Task: estimate the PBEsol on HSE06 geometries result for Ti on Hf's site next to interstitial Li in monoclinic HfO2 (P21/c) (charge -1, spin 1, about C1 symmetry, nucleus: O with 3 Hf at 2.09 to 2.21 Å and 1 Ti at 2.16 Å, 2.16 Å from the atom with the most spin).
Answer: isotropic ¹⁷O hyperfine coupling a 1.55 MHz, axial ¹⁷O hyperfine coupling b (A∥ = a + 2b) -1.85 MHz, quadrupole coupling eQVzz/h of ¹⁷O 0.49 MHz and net spin on the atom (in its Voronoi cell) 0.058 electrons

Q: What does r2SCAN on HSE06 geometries give for a defect pair of a Ga-on-Al substitution and an O interstitial in alpha-Al2O3 (charge -1, spin 1/2, about C1 symmetry, nucleus: O with 3 Al at 1.85 to 2.05 Å and 1 O at 1.86 Å, part of the defect, 1.86 Å from the atom with the most spin) (remark: this charge is never the stable one; in a test radical the isotropic part was over 25% off the all-electron value)?
A: The isotropic ¹⁷O hyperfine coupling a is -91.5 MHz and the axial ¹⁷O hyperfine coupling b (A∥ = a + 2b) is -78.1 MHz.